DFT results

We ran r2SCAN on the O-site F dopant in a-InGaZnO4 (remark: a learned potential made the glass; not checked against measurements; some sites trap no further electrons; some of its traps are shallow in r2SCAN, and may ionise in a larger cell) and found that its standard deviation over sites of the transition level (+1/-1) is 0.37 eV.